Relaxed structures from a DFT study of a free-standing (010) film of 6 cation layers cut from polar orthorhombic (Pca21) HfO2; polar axis c, 2×1 cell, bare, doped with 1 Ti for Hf per 53 Å² cell

They can include metastable forms, forms that only their symmetry keeps from distorting, and reference structures, such as a clean host or a free molecule. Many lattices were held, and may come from another functional. Learned potentials proposed many of the starting structures, and made any amorphous part.

A film (23 Hf, 48 O and 1 Ti atoms), relaxed in r2SCAN+rVV10:
72
Lattice="10.0762 0 0 0 5.2247 0 0 0 29" pbc="T T F"
O 9.661 3.341 7.012
O 2.439 3.34 7.078
O 7.433 1.137 7.229
O 4.627 1.017 7.421
Hf 0.942 4.284 8.012
Hf 8.69 2.2 8.276
Hf 3.676 2.478 8.31
Hf 6.183 0.292 8.464
O 9.883 0.591 8.86
O 4.982 3.869 9.178
O 7.55 3.882 9.171
O 2.415 4.068 9.512
O 2.493 1.418 9.6
O 0.023 3.231 9.578
O 7.534 1.246 9.874
O 5.042 1.374 9.881
Hf 8.89 4.911 10.586
Hf 3.72 5.156 10.628
Hf 6.282 2.832 10.682
Hf 1.558 2.711 10.887
O 0.607 4.567 11.637
O 5.602 4.589 11.601
O 8.078 3.32 11.654
O 3.239 3.45 11.781
O 2.945 0.899 12.255
O 8.195 0.636 12.362
O 0.475 1.908 12.362
O 5.682 1.969 12.462
Hf 6.365 0.153 13.302
Hf 8.792 2.412 13.334
Hf 1.221 0.181 13.377
Hf 3.843 2.445 13.446
O 10.075 3.844 14.309
O 2.529 4.018 14.306
O 7.573 3.988 14.34
O 5.068 3.851 14.379
O 5.055 1.177 14.738
O 10.073 1.239 14.725
O 7.58 1.338 14.725
O 2.522 1.389 14.737
Hf 6.382 2.756 15.642
Hf 1.214 2.808 15.706
Hf 3.744 5.048 15.704
Hf 8.868 5.046 15.756
O 8.184 3.25 16.63
O 2.987 3.305 16.669
O 0.632 4.585 16.678
O 5.419 4.262 16.878
O 5.74 1.718 17.277
O 3.123 0.663 17.434
O 0.502 1.895 17.371
O 8.113 0.614 17.476
Hf 4.092 2.545 18.157
Hf 8.815 2.359 18.401
Hf 6.228 0.055 18.467
Hf 1.317 0.332 18.458
O 7.573 3.823 19.196
O 0.019 3.94 19.181
O 2.5 2.076 19.435
O 5.031 3.798 19.502
O 4.896 1.164 19.555
O 10.057 1.301 19.849
O 7.48 1.303 19.916
O 2.307 4.685 20.236
Hf 8.749 4.9 20.563
Ti 1.187 3.161 20.732
Hf 6.209 2.728 20.785
Hf 3.385 1.055 21.007
O 0.015 4.036 21.748
O 7.262 4.119 21.678
O 2.01 2.106 21.932
O 4.9 1.91 21.988

A film (23 Hf, 48 O and 1 Ti atoms), relaxed in r2SCAN+rVV10:
72
Lattice="10.0762 0 0 0 5.2247 0 0 0 28.9" pbc="T T F"
O 2.439 3.343 7.049
O 9.661 3.348 6.984
O 7.436 1.144 7.202
O 4.629 1.022 7.393
Hf 0.944 4.291 7.982
Hf 8.693 2.207 8.248
Hf 3.679 2.484 8.281
Hf 6.186 0.299 8.436
O 9.887 0.599 8.832
O 4.985 3.876 9.147
O 7.553 3.889 9.143
O 0.025 3.239 9.55
O 2.417 4.076 9.482
O 2.495 1.425 9.572
O 7.537 1.252 9.847
O 5.045 1.383 9.852
Hf 8.895 4.918 10.559
Hf 3.724 5.163 10.597
Hf 6.286 2.84 10.652
Hf 1.561 2.719 10.858
O 8.083 3.328 11.628
O 0.612 4.576 11.61
O 5.61 4.599 11.567
O 3.248 3.454 11.746
O 2.95 0.901 12.225
O 8.206 0.645 12.335
O 0.486 1.921 12.342
O 5.69 1.975 12.431
Hf 6.372 0.161 13.27
Hf 8.799 2.422 13.308
Hf 1.224 0.191 13.352
Hf 3.845 2.45 13.412
O 0.004 3.855 14.29
O 5.073 3.86 14.334
O 2.53 4.022 14.271
O 7.582 3.997 14.311
O 5.058 1.185 14.701
O 0.002 1.251 14.709
O 7.588 1.344 14.696
O 2.524 1.396 14.702
Hf 6.386 2.766 15.598
Hf 1.22 2.818 15.687
Hf 3.747 5.051 15.663
Hf 8.877 5.055 15.733
O 2.997 3.308 16.629
O 8.187 3.261 16.605
O 0.642 4.598 16.661
O 5.426 4.265 16.829
O 5.765 1.713 17.226
O 3.111 0.672 17.381
O 0.515 1.924 17.375
O 8.133 0.624 17.458
Hf 4.112 2.525 18.104
Hf 6.23 0.047 18.429
Hf 1.339 0.353 18.447
Hf 8.804 2.374 18.373
O 7.567 3.82 19.182
O 0 3.998 19.173
O 2.545 2.073 19.415
O 5.032 3.778 19.433
O 4.887 1.136 19.483
O 7.471 1.312 19.89
O 10.067 1.368 19.867
O 2.371 4.746 20.194
Hf 8.692 4.909 20.594
Hf 6.155 2.7 20.727
Hf 1.182 3.104 20.733
Ti 3.396 1.064 20.913
O 7.167 4.105 21.64
O 9.987 4.106 21.815
O 2.148 1.836 21.916
O 4.808 1.79 21.857

A film (23 Hf, 48 O and 1 Ti atoms), relaxed in r2SCAN+rVV10:
72
Lattice="10.0762 0 0 0 5.2247 0 0 0 29" pbc="T T F"
O 2.437 3.341 7.047
O 9.66 3.342 6.98
O 7.43 1.141 7.199
O 4.623 1.016 7.391
Hf 0.941 4.286 7.98
Hf 8.689 2.203 8.244
Hf 3.674 2.478 8.28
Hf 6.181 0.293 8.433
O 9.882 0.594 8.828
O 4.98 3.87 9.146
O 7.549 3.885 9.139
O 0.021 3.235 9.547
O 2.412 4.071 9.481
O 2.49 1.421 9.571
O 7.533 1.247 9.843
O 5.041 1.376 9.849
Hf 6.282 2.834 10.649
Hf 8.89 4.914 10.556
Hf 3.719 5.158 10.597
Hf 1.555 2.715 10.857
O 8.078 3.324 11.624
O 0.606 4.57 11.611
O 5.603 4.592 11.565
O 3.237 3.452 11.749
O 2.944 0.897 12.224
O 8.199 0.642 12.331
O 0.48 1.913 12.339
O 5.683 1.971 12.427
Hf 6.365 0.156 13.266
Hf 8.795 2.418 13.304
Hf 1.22 0.184 13.353
Hf 3.839 2.444 13.412
O 0.001 3.847 14.29
O 5.067 3.853 14.338
O 2.526 4.017 14.282
O 7.576 3.994 14.305
O 5.052 1.174 14.696
O 10.074 1.247 14.708
O 7.582 1.341 14.691
O 2.519 1.393 14.703
Hf 6.377 2.759 15.596
Hf 1.218 2.811 15.695
Hf 3.741 5.046 15.671
Hf 8.869 5.051 15.724
O 8.173 3.262 16.601
O 2.987 3.305 16.651
O 0.632 4.593 16.656
O 5.408 4.253 16.843
O 5.747 1.707 17.213
O 8.13 0.633 17.445
O 3.092 0.67 17.378
O 0.505 1.92 17.385
Hf 4.118 2.526 18.124
Hf 6.243 0.045 18.418
Hf 1.327 0.34 18.437
Hf 8.787 2.384 18.372
O 7.583 3.853 19.153
O 10.061 4.002 19.166
O 4.872 1.083 19.44
O 2.537 2.038 19.436
O 5.076 3.733 19.477
O 7.451 1.358 19.88
O 10.058 1.358 19.883
O 2.33 4.689 20.196
Hf 8.693 4.934 20.553
Ti 6.234 2.77 20.687
Hf 1.152 3.062 20.764
Hf 3.499 0.989 20.972
O 7.118 4.044 21.567
O 5.116 1.938 21.804
O 9.929 4.101 21.801
O 2.211 1.99 22.02

A film (23 Hf, 48 O and 1 Ti atoms), relaxed in r2SCAN+rVV10:
72
Lattice="10.0762 0 0 0 5.2247 0 0 0 29" pbc="T T F"
O 9.69 3.333 6.986
O 2.463 3.324 7.059
O 7.456 1.132 7.203
O 4.646 1.001 7.396
Hf 0.97 4.278 7.985
Hf 8.716 2.192 8.248
Hf 3.702 2.463 8.291
Hf 6.208 0.28 8.436
O 9.915 0.588 8.836
O 7.578 3.874 9.14
O 5.007 3.856 9.15
O 2.44 4.066 9.491
O 2.522 1.414 9.597
O 0.046 3.231 9.554
O 7.562 1.234 9.845
O 5.07 1.363 9.849
Hf 8.918 4.904 10.563
Hf 3.752 5.147 10.608
Hf 6.314 2.82 10.651
Hf 1.571 2.714 10.865
O 8.114 3.308 11.625
O 0.63 4.559 11.633
O 5.638 4.579 11.56
O 3.248 3.445 11.768
O 8.235 0.636 12.331
O 2.99 0.863 12.254
O 0.53 1.896 12.362
O 5.704 1.953 12.415
Hf 6.397 0.15 13.265
Hf 8.835 2.411 13.312
Hf 1.267 0.166 13.375
Hf 3.869 2.431 13.414
O 0.051 3.828 14.307
O 5.099 3.842 14.291
O 7.616 3.986 14.289
O 2.575 4.004 14.353
O 0.043 1.235 14.725
O 5.088 1.184 14.691
O 7.611 1.345 14.683
O 2.566 1.387 14.735
Hf 6.384 2.767 15.601
Hf 1.274 2.796 15.718
Hf 8.882 5.044 15.709
Hf 3.822 5.052 15.69
O 8.218 3.251 16.572
O 5.634 4.469 16.62
O 0.68 4.57 16.667
O 3.128 3.252 16.755
O 5.632 1.848 17.27
O 3.129 0.627 17.415
O 8.097 0.657 17.398
O 0.53 1.901 17.386
Ti 3.992 2.373 18.157
Hf 6.193 0.083 18.342
Hf 8.783 2.393 18.336
Hf 1.319 0.305 18.447
O 7.508 3.866 19.094
O 10.007 3.996 19.136
O 4.903 3.711 19.19
O 2.52 2.016 19.43
O 4.861 1.107 19.498
O 7.444 1.387 19.801
O 10.026 1.345 19.854
O 2.264 4.658 20.213
Hf 8.619 4.949 20.525
Hf 6.096 2.775 20.592
Hf 1.064 3.046 20.745
Hf 3.398 0.982 21.021
O 6.986 4.279 21.494
O 9.818 4.048 21.772
O 4.876 1.999 21.893
O 2.025 1.91 22.014

A film (23 Hf, 48 O and 1 Ti atoms), relaxed in r2SCAN+rVV10:
72
Lattice="10.0762 0 0 0 5.2247 0 0 0 29" pbc="T T F"
O 9.671 3.336 7.025
O 2.441 3.369 7.068
O 7.431 1.147 7.233
O 4.628 1.017 7.389
Hf 0.946 4.279 8.032
Hf 8.689 2.206 8.282
Hf 3.663 2.464 8.285
Hf 6.169 0.295 8.449
O 9.874 0.587 8.857
O 4.971 3.865 9.134
O 7.552 3.889 9.164
O 2.405 4.022 9.524
O 2.462 1.391 9.553
O 0.012 3.223 9.609
O 7.525 1.253 9.885
O 5.016 1.372 9.855
Hf 6.26 2.84 10.632
Hf 8.916 4.919 10.572
Hf 3.685 5.144 10.614
Hf 1.585 2.669 10.924
O 0.604 4.584 11.642
O 5.553 4.593 11.552
O 8.006 3.42 11.698
O 3.255 3.445 11.793
O 2.835 0.934 12.171
O 8.254 0.717 12.361
O 0.447 1.969 12.41
O 5.716 1.994 12.405
Hf 6.441 0.148 13.161
Hf 1.19 0.215 13.389
Hf 3.874 2.35 13.441
Hf 8.741 2.491 13.356
O 4.895 0.721 14.344
O 10.029 3.901 14.313
O 2.522 4.008 14.29
O 7.512 4.068 14.4
O 10 1.298 14.741
O 2.488 1.388 14.744
O 7.449 1.459 14.739
O 5.056 3.41 14.682
Hf 1.204 2.837 15.684
Ti 6.506 2.801 15.747
Hf 3.772 4.964 15.691
Hf 8.835 5.112 15.75
O 2.897 3.34 16.74
O 8.117 3.312 16.666
O 0.583 4.617 16.658
O 5.7 1.65 17
O 5.413 4.198 16.951
O 3.152 0.69 17.378
O 0.509 1.926 17.373
O 8.114 0.687 17.467
Hf 4.169 2.581 18.074
Hf 6.288 0.067 18.413
Hf 1.382 0.341 18.409
Hf 8.856 2.41 18.428
O 7.601 3.874 19.202
O 0.013 4.005 19.169
O 5.032 1.246 19.436
O 2.617 2.046 19.405
O 5.045 3.852 19.51
O 0.062 1.369 19.869
O 7.573 1.381 19.907
O 2.374 4.675 20.126
Hf 8.771 4.952 20.616
Hf 1.223 3.052 20.737
Hf 6.262 2.78 20.758
Hf 3.539 0.961 20.936
O 7.245 4.202 21.675
O 10.06 4.117 21.811
O 5.053 1.808 21.929
O 2.211 1.903 21.975

A film (23 Hf, 48 O and 1 Ti atoms), relaxed in r2SCAN+rVV10:
72
Lattice="10.0762 0 0 0 5.2247 0 0 0 29" pbc="T T F"
O 9.746 3.344 7.022
O 2.516 3.391 7.081
O 7.519 1.129 7.202
O 4.707 1.031 7.36
Hf 1.011 4.277 8.051
Hf 8.761 2.196 8.266
Hf 3.74 2.463 8.274
Hf 6.244 0.289 8.414
O 9.93 0.575 8.867
O 5.046 3.859 9.125
O 7.613 3.879 9.142
O 2.535 1.394 9.546
O 0.096 3.201 9.591
O 2.499 4.025 9.557
O 7.568 1.246 9.84
O 5.078 1.367 9.827
Hf 6.317 2.831 10.62
Hf 8.938 4.906 10.574
Hf 3.775 5.168 10.624
Hf 1.654 2.667 10.915
O 5.636 4.596 11.53
O 8.079 3.327 11.629
O 0.651 4.554 11.623
O 3.294 3.476 11.895
O 2.932 0.983 12.165
O 8.178 0.649 12.316
O 0.44 1.902 12.293
O 5.592 1.974 12.392
Hf 6.361 0.16 13.237
Hf 1.246 0.221 13.335
Hf 8.802 2.425 13.301
Ti 3.912 2.441 13.357
O 4.991 3.787 14.253
O 10.057 3.863 14.258
O 7.532 3.997 14.274
O 2.49 4.124 14.318
O 5.06 1.169 14.625
O 2.6 1.53 14.589
O 0.027 1.261 14.695
O 7.58 1.351 14.663
Hf 6.338 2.759 15.553
Hf 1.24 2.851 15.647
Hf 3.751 5.085 15.623
Hf 8.852 5.055 15.688
O 8.151 3.267 16.554
O 0.596 4.6 16.631
O 2.976 3.367 16.655
O 5.454 4.328 16.725
O 5.696 1.75 17.189
O 3.071 0.705 17.321
O 0.509 1.934 17.337
O 8.102 0.644 17.394
Hf 4.042 2.523 18.108
Hf 8.787 2.401 18.308
Hf 6.224 0.07 18.364
Hf 1.299 0.329 18.398
O 7.543 3.854 19.12
O 10.03 3.992 19.121
O 2.519 1.997 19.416
O 4.997 3.81 19.384
O 4.909 1.155 19.474
O 7.476 1.358 19.81
O 10.047 1.351 19.822
O 2.309 4.639 20.12
Hf 8.68 4.94 20.532
Hf 6.177 2.752 20.68
Hf 1.114 3.035 20.714
Hf 3.438 0.945 20.98
O 7.124 4.211 21.575
O 9.935 4.097 21.764
O 4.937 1.89 21.909
O 2.081 1.891 21.978

A film (23 Hf, 48 O and 1 Ti atoms), relaxed in r2SCAN+rVV10:
72
Lattice="10.0762 0 0 0 5.2247 0 0 0 29" pbc="T T F"
O 9.686 3.323 7.008
O 2.47 3.354 7.043
O 7.497 1.089 7.218
O 4.693 1.03 7.35
Hf 0.974 4.259 8.007
Hf 8.724 2.177 8.275
Hf 3.717 2.466 8.252
Hf 6.206 0.287 8.438
O 9.903 0.556 8.871
O 5.013 3.865 9.132
O 7.589 3.862 9.193
O 2.517 1.384 9.509
O 2.452 4.03 9.499
O 0.06 3.185 9.562
O 5.051 1.38 9.812
O 7.55 1.244 9.869
Hf 8.917 4.878 10.55
Hf 3.741 5.158 10.614
Hf 6.265 2.831 10.663
Hf 1.629 2.648 10.861
O 0.606 4.483 11.598
O 5.644 4.603 11.559
O 8.072 3.292 11.746
O 3.251 3.477 11.766
O 2.845 0.938 12.158
O 8.248 0.614 12.32
O 0.442 1.83 12.275
O 5.521 1.947 12.345
Ti 8.881 2.321 13.101
Hf 1.125 0.103 13.336
Hf 6.368 0.284 13.277
Hf 3.803 2.428 13.436
O 9.922 3.751 14.247
O 2.431 3.959 14.243
O 7.483 1.912 14.25
O 5.016 3.887 14.287
O 5.022 1.221 14.731
O 9.971 1.178 14.653
O 2.444 1.314 14.67
O 7.361 4.592 14.775
Hf 1.145 2.731 15.624
Hf 6.397 2.907 15.602
Hf 3.688 5.023 15.637
Hf 8.972 5.056 15.885
O 2.984 3.221 16.548
O 8.24 3.199 16.611
O 0.724 4.493 16.654
O 5.323 4.287 16.877
O 5.776 1.782 17.23
O 0.445 1.801 17.312
O 3.118 0.635 17.387
O 8.077 0.613 17.494
Hf 4.1 2.573 18.084
Hf 6.196 0.085 18.416
Hf 1.353 0.315 18.448
Hf 8.778 2.374 18.397
O 10.038 3.975 19.132
O 7.525 3.842 19.167
O 2.525 2.015 19.402
O 4.915 1.219 19.491
O 4.969 3.843 19.48
O 10.066 1.341 19.858
O 7.482 1.354 19.898
O 2.309 4.649 20.164
Hf 8.679 4.926 20.571
Hf 6.175 2.761 20.738
Hf 1.13 3.027 20.736
Hf 3.462 0.954 20.981
O 7.146 4.202 21.636
O 9.948 4.085 21.786
O 4.963 1.839 21.955
O 2.119 1.905 21.992
